DFT results

| formula | space group | case | functional | remark | calculated direct band gap [eV] |
|---|---|---|---|---|---|
| trigonal Ga$_2$AlAs$_3$ | P3m1, trigonal | +2.4% biaxial strain in the (0001) plane | PBE | doubtful: the gap is so narrow that the bands may be crossed or inverted | 0.127 |